Simulation summary

ZrTaCrC (P-6m2)
functional: DFT-PBEsol
net moment: 0.13 μB/atom